Crystal	Space group	System	Method	Remark	Result
α-quartz SiO2	P3221	C on Si's site next to a vacancy of O, charge -2, C1 symmetry, local vibrational mode: the only one, mostly of atoms other than the defect's C, in a phonon gap	r2SCAN	its lab check passed, but had no case like this; the structure may be metastable in r2SCAN	isotope shift of the harmonic wavenumber (¹³C in place of ¹²C at the defect's C) -4.2 cm-1
gaseous [(NbCl5)2]⁻	-	doublet, anion of: niobium pentachloride dimer	ωB97X-D3(BJ)	-	lowest Hirshfeld spin population on one Cl atom -0.01; highest Hirshfeld spin population on one Cl atom 0.08
the gas-phase dissociative electron attachment e⁻ + GeCl2(PMe3) → GeCl2⁻ + PMe3	-	-	PBE0-D3(BJ)//ωB97X-D3(BJ)	not checked against measurements	thermochemical threshold energy at 0 K -0.23 eV
an isolated pair of neutral Ar and Cr atoms	-	lowest electronic state found, head-on collision, by centre-of-mass energy	scalar-relativistic CCSD(T)	not checked against measurements	distance of closest approach (at 1 eV) 2.163 Å; distance of closest approach (at 3 eV) 1.857 Å; distance of closest approach (at 30 eV) 1.244 Å; distance of closest approach (at 100 eV) 0.933 Å; distance of closest approach (at 300 eV) 0.706 Å; distance of closest approach (at 1000 eV) 0.4781 Å